hafnium oxide (Pca2_1), native O interstitial, net spin 1 μB at charge -1 and 0 μB at charge -2; hybrid DFT (HSE06) (remark: one charge is never the lowest (negative U); such values missed their lab check); spectral width of the emission at T = 0 K (e⁻ capture, initial q = -1) 0.64 eV